gas-phase reaction TeHI → Te + HI / transition-state theory on r2SCAN-D4//PBE0-D3(BJ) (remark: not checked against measurements; the products need a change of spin) / log10 of the high-pressure rate constant in s⁻¹ (200 °C) -3.6 / log10 of the high-pressure rate constant in s⁻¹ (300 °C) -0.7 / log10 of the high-pressure rate constant in s⁻¹ (400 °C) 1.4